Calculated properties

Compound; Space group; Functional; εs
In4AlP5; Imm2; DFT (r2SCAN); 11.9